Computed values

rutile-type SiO₂ was studied in revPBE+D3(BJ), where its enthalpy of formation equals -2.7 eV per atom. When it is measured, the formation enthalpy is -874.4 kJ/mol, or -3.0207 eV/atom (stishovite, 298 K).